formula & space group & theory & remark & bulk modulus K [GPa] & lab value \\
\hline
Cd$_3$HgSTe$_2$Se & #8 & r²SCAN & - & 46 & - \\
SiGe3C2O4 & C2 & MACE-MPA-0+D3(BJ) (machine-learned potential) & - & 83 & - \\
CsLaSi$_4$ & #20 & PET-MAD-S 1.6 (machine-learned potential) & - & 55 & - \\
WHfMo2S5Se3 & Pm, No. 6 & GFN1-xTB (tight binding) & doubtful: it relaxed to a cell whose proportions differ from the given one's by over 8% & 48 & - \\
SnGe$_2$Si$_9$ & #157 & PBEsol & - & 83 & - \\
TiMoN & #74 & MACE-MPA-0 (machine-learned potential) & - & 224 & - \\
ordered Cd$_{0.75}$Hg$_{0.25}$Se & #215 & Stillinger-Weber (force field) & - & 53 & - \\
Rb2CdI4 & I4/mmm & PET-MAD-S 1.6 (machine-learned potential) & - & 13 & - \\
face-centered cubic Pb & - & PBE & - & 41 & bulk modulus = 46 GPa (fcc) \\
YGaPb & #189 & PBEsol & - & 61 & - \\
TaNbCP & #187 & PBEsol & - & 189 & - \\
Ga$_5$P$_2$As$_2$Sb & #160 & PBE & - & 61 & - \\